Computed values

Formula & Space group & System & Method & Remark & Result \\
\hline
Co & No. 194 & [10-10] tensile deformation with full transverse and shear relaxation & DFT-PBEsol & past the first instability in PBEsol & length of the most stretched Co–Co bond at 27.5% tensile strain 2.962 Å; length of the most stretched Co–Co bond at 30% tensile strain 3.011 Å \\
CoSi & No. 198 & B20 structure, relaxed shear on (001) along [100] & DFT-r2SCAN & - & d(Co–Co) (most elongated Co–Co bond, shear strain γ = 0%) 2.695 Å; d(Co–Co) (most elongated Co–Co bond, shear strain γ = 1.4%) 2.714 Å; d(Co–Co) (most elongated Co–Co bond, shear strain γ = 3.5%) 2.744 Å; d(Co–Co) (most elongated Co–Co bond, shear strain γ = 7%) 2.798 Å; d(Co–Co) (most elongated Co–Co bond, shear strain γ = 10.5%) 2.859 Å; d(Co–Co) (most elongated Co–Co bond, shear strain γ = 14%) 2.937 Å \\